Simulation summary

- Ag1 Ca1 Ga1 Mg1 (space group F-43m): PET-OMAD-S (machine-learned potential) (remark: without LO-TO splitting) highest optical phonon frequency at Γ 218 cm^-1
- Hf1 Pt2 S2 Se4 (space group C2/m), nanosheet, 1-layer-thick film: rVV10 ionization energy 5.7 eV
- S3 V2(11-20) slab (space group R-3c), t_film = 8.4 Å: MACE-MPA-0 (machine-learned potential) surface energy 0.7 J/m2
- Rb2PtAs2 (space group Cmcm), (100) surface, 9.9 Å film: r2SCAN meta-GGA (remark: doubtful) work function Φ 2.5 eV